Simulation summary

compound, system, functional, remark, "IR intensity gain per cell, expressed as a single line of equal peak height [km/mol]"
"Si(100)-(2×1), with one H on each dimer atom", "gain peak (mostly the symmetric C-H stretch of CH3 bonded to O; the lower in wavenumber of 2 such) in the infrared difference spectrum (after less before, reacting groups only, field normal to the surface, 20 cm-1 line width) of the step Si-H* + SiPh(OMe)3 → Si-SiPh(OMe)2* + MeOH, 1.2 nm² cell", r2SCAN+rVV10, not checked against measurements; the product may have lower forms, 9.3
"hydroxylated α-cristobalite SiO₂(101) (single silanols, 4.9 OH/nm²)", "gain peak (mostly the O-H stretch of weakly hydrogen-bonded OH bonded to Si) in the infrared difference spectrum (after less before, reacting groups only, field normal to the surface, 20 cm-1 line width) of the step O-SiMe3* + ZrCl4 → O-ZrCl3* + SiMe3Cl (earlier: SiMe3(NMe2) binds at O-H and loses NMe2 as HNMe2), cell covering 1.6 square nanometres", r2SCAN+rVV10, not checked against measurements; the product may have lower forms, 56